Calculations on a substitutional Fe impurity at the Ga site neighboring a substitutional P impurity at the N site (FeGa–PN) in wurtzite GaN (q = -1, S = 2, approx. Cs point group) with r²SCAN on HSE06 geometries yield a total net spin on iron atoms of 3.42 electrons, a total net spin on gallium atoms of 0.11 electrons, a total net spin on nitrogen atoms of 0.39 electrons and a total net spin on phosphorus atoms of 0.08 electrons.